crystal & case & theory & Bader charge of Si (ground state) [e] & Bader charge of Si (with the core hole, counting its charge) [e] \\
\hline
SiO2(101) (α-cristobalite, 4.9 Si–CH3 nm⁻²) & surface Si atom (bonded to 3 O and C; 2.2 Å below the surface's top heavy atom; one of 4 alike) & r2SCAN on r2SCAN+rVV10 geometries & 3.13 & 3.04 \\